At the r2SCAN level, the (112̄0) surface of rhombohedral GaCs₃F₆ (#148) (10.1 Å film) (remark: doubtful: the cells may differ in a second way, such as a distortion that only some of them made, so their differences needn't come from the stated change) shows a γ_surf of 0.30 J m⁻².
According to HSE06, the (101̄0) surface of rhombohedral NiSrSi₂ (#166) (4.5 Å film) (remark: doubtful: it includes the strain energy of another functional's geometry) has a γ_surf of 1.18 J m⁻².
At the EAM (force field) level, the (110) surface of tetragonal NiPt₃Fe₄ (#123) (3.8 Å film) shows a γ_surf of 2.52 J m⁻².
At the HISS+SOC level, the (100) surface of tetragonal Al₂AuZr₂ (#127) (16.4 Å film) (remark: doubtful: it includes the strain energy of another functional's geometry) shows a γ_surf of 2.07 J m⁻².
According to PBEsol, the (101) surface of HfTi2Ge2 (P4/mbm) (12.2 Å film) has a γ_surf of 2.27 J m⁻².
According to PET-OMAD-S (machine-learned potential), the (001) surface of cubic SnPdS (#198) (12.2 Å film) has a γ_surf of 0.79 J m⁻².
According to r2SCAN+D3(BJ)+SOC, the (0001) surface of trigonal YMg₂As₂ (#164) (13.7 Å film) (remark: doubtful: it includes the strain energy of another functional's geometry) has a γ_surf of 0.89 J m⁻².
According to r2SCAN+SOC, the (010) surface of monoclinic Au₄HfSc (#12) (5.3 Å film) (remark: doubtful: it includes the strain energy of another functional's geometry) has a γ_surf of 1.94 J m⁻².